the gas-phase reaction TeCl(NiPr2) → TeCl + NiPr2 was studied in CCSD(T)//PBE0-D3(BJ) (remark: not checked against measurements; spin-orbit coupling is treated only roughly), where its bond strength as the dissociation enthalpy at T = 298 K equals 200.7 kJ/mol.
Within CCSD(T)//PBE0-D3(BJ), the gas-phase reaction BMe2(NHMe) → BMe2 + NHMe (remark: not checked against measurements) is found to have a bond strength as the dissociation enthalpy at T = 298 K of 545.6 kJ/mol.
Within CCSD(T)//PBE0-D3(BJ), the gas-phase reaction ZrEt(NMe2)3 → Zr(NMe2)3 + Et (remark: not checked against measurements) is found to have a bond strength as the dissociation enthalpy at T = 298 K of 284.7 kJ/mol.
the gas-phase reaction PMe2(NHtBu) → PMe2 + NHtBu was studied in ωB97M-V//PBE0-D3(BJ) (remark: not checked against measurements), where its bond strength as the dissociation enthalpy at T = 298 K equals 322.7 kJ/mol, its ΔG_r at 298 K and 1 bar equals 265 kJ/mol, its ΔG_r at 500 K and 1 bar equals 225 kJ/mol and its ΔG_r at 700 K and 1 bar equals 185 kJ/mol.
Within PBE0-D3(BJ), the gas-phase reaction GeCl4(PH3) → GeCl4 + PH3 (remark: not checked against measurements; a ligand is only loosely held) is found to have a bond strength as the dissociation enthalpy at T = 298 K of 4.6 kJ/mol and a ΔS(298 K, 1 bar) for the reaction of 84 J/(mol K).
the gas-phase reaction Co(CO)4 → Co(CO)3 + CO was studied in r²SCAN-D4//PBE0-D3(BJ) (remark: this method missed its lab check), where its bond strength as the dissociation enthalpy at T = 298 K equals 154.0 kJ/mol.
the gas-phase reaction SnCl3(OAc) → SnCl3 + OAc was studied in r²SCAN-D4//PBE0-D3(BJ) (remark: not checked against measurements), where its bond strength as the dissociation enthalpy at T = 298 K equals 317.4 kJ/mol.
the gas-phase reaction GaMe2(SMe) → GaMe2 + SMe was studied in r²SCAN-D4//PBE0-D3(BJ) (remark: not checked against measurements), where its bond strength as the dissociation enthalpy at T = 298 K equals 337.8 kJ/mol.
Within ωB97M(2)//PBE0-D3(BJ), the gas-phase reaction As(OH) → As + OH (remark: not checked against measurements) is found to have a bond strength as the dissociation enthalpy at T = 298 K of 317.2 kJ/mol.
the gas-phase reaction SiBr4 → SiBr3 + Br was studied in ωB97M(2)//PBE0-D3(BJ), where its bond strength as the dissociation enthalpy at T = 298 K equals 370.0 kJ/mol.
the gas-phase reaction GeMe3(SiH3) → GeMe2(SiH3) + Me was studied in CCSD(T)//PBE0-D3(BJ), where its bond strength as the dissociation enthalpy at T = 298 K equals 324.4 kJ/mol.
the gas-phase reaction PdCl2 → PdCl + Cl was studied in r²SCAN-D4//PBE0-D3(BJ) (remark: not checked against measurements; spin-orbit coupling is treated only roughly; the program warned about an electronic state), where its bond strength as the dissociation enthalpy at T = 298 K equals 266.1 kJ/mol.